Simulation summary

crystal & symmetry & system & method & remark & result \\
\hline
Mo$_2$W$_2$S$_7$Te & P3m1 & uniaxially strained by +1.6% along [11$\bar{2}$0] & rev-vdW-DF2 & - & energy difference ΔE with respect to the unstrained lattice 2.901 meV atom⁻¹; uniaxial stress σ (positive in tension) 3.077 GPa \\
CdZnTe$_2$ & P$\bar{4}$m2 & uniaxially strained by +2% along [110] & PET-OMAD-S (machine-learned potential) & - & energy difference ΔE with respect to the unstrained lattice 1.222 meV atom⁻¹; uniaxial stress σ (positive in tension) 0.637 GPa \\
Cu$_7$Ag & P$\bar{6}$m2 & (10$\bar{1}$0) biaxial strain, ε = +1.5% & EAM (force field) & - & energy difference ΔE with respect to the unstrained lattice 3.097 meV atom⁻¹; ⟨σ$_∥$⟩ (tension positive) 2.570 GPa \\
BaAl$_4$O$_7$ & C2/c & uniaxial ε_[001] = +3.6%, ε$_⊥$ = 0 & MACE-MPA-0 (machine-learned potential) & - & energy difference ΔE with respect to the unstrained lattice 10.35 meV atom⁻¹; uniaxial stress σ (positive in tension) 6.282 GPa \\
tantalum arsenide & I4$_1$md & uniaxially strained by +2% along [100] & PET-OMat-S (machine-learned potential) & - & energy difference ΔE with respect to the unstrained lattice 3.823 meV atom⁻¹; uniaxial stress σ (positive in tension) 3.467 GPa \\
hexagonal WO3 & P6/mmm & +3.38% shear strain between [1-100] and [0001] & SOGGA & - & energy difference ΔE with respect to the unstrained lattice 3.206 meV atom⁻¹; shear stress component 2.018 GPa \\
La$_6$AgAuO$_{12}$ & C2/m & under biaxial strain of -4.5% in the (001) plane, other dimensions fixed & MACE-MPA-0 (machine-learned potential) & - & energy difference ΔE with respect to the unstrained lattice 69.81 meV atom⁻¹; ⟨σ$_∥$⟩ (tension positive) -17.50 GPa \\
Zr8Co2N & C2/m & +2.4% uniaxial strain along [010], other dimensions held & r2SCAN & - & energy difference ΔE with respect to the unstrained lattice 6.952 meV atom⁻¹; uniaxial stress σ (positive in tension) 4.913 GPa \\
tin diselenide & R$\bar{3}$m & uniaxially strained by +2% along [11$\bar{2}$0] & r²SCAN+D3(BJ) & - & energy difference ΔE with respect to the unstrained lattice 3.075 meV atom⁻¹; uniaxial stress σ (positive in tension) 1.829 GPa \\
tetragonal FeIrPt₆ intermetallic & I4/mmm, tetragonal & (001) in-plane biaxial strain of +2% & PET-OMat-S (machine-learned potential) & - & energy difference ΔE with respect to the unstrained lattice 9.044 meV atom⁻¹; ⟨σ$_∥$⟩ (tension positive) 4.737 GPa \\
TaWIr$_6$ & P$\bar{6}$m2 & (0001) biaxial strain, ε = +1% & SevenNet-0 (machine-learned potential) & - & energy difference ΔE with respect to the unstrained lattice 3.738 meV atom⁻¹; ⟨σ$_∥$⟩ (tension positive) 3.908 GPa \\
beta-tridymite SiO2 & P63/mmc & +1.2% shear strain between [1-100] and [0001] & SevenNet-0 (machine-learned potential) & - & energy difference ΔE with respect to the unstrained lattice 0.355 meV atom⁻¹; shear stress component 0.550 GPa \\
Mn$_6$Te$_5$S & R3 & uniaxially strained by +1.6% along [11$\bar{2}$0] & PET-OMat-S (machine-learned potential) & doubtful: it relaxed to a cell whose proportions differ from the given one's by over 8% & energy difference ΔE with respect to the unstrained lattice 0.965 meV atom⁻¹; uniaxial stress σ (positive in tension) 0.887 GPa \\
TiPd$_2$ & I4/mmm & uniaxially strained by -1.5% along [100] & MACE-MPA-0 (machine-learned potential) & - & energy difference ΔE with respect to the unstrained lattice -0.093 meV atom⁻¹; uniaxial stress σ (positive in tension) 0.126 GPa \\
Ag4Ge2S4TeSe & Cm & -1% biaxial strain in the (001) plane & PET-MAD-S 1.6 (machine-learned potential) & - & energy difference ΔE with respect to the unstrained lattice 1.132 meV atom⁻¹; ⟨σ$_∥$⟩ (tension positive) -0.700 GPa \\
SbInO$_3$ & Pnma & +3.6% shear, axes [010] and [001] & r2SCAN & - & energy difference ΔE with respect to the unstrained lattice 4.444 meV atom⁻¹; shear stress component 2.928 GPa \\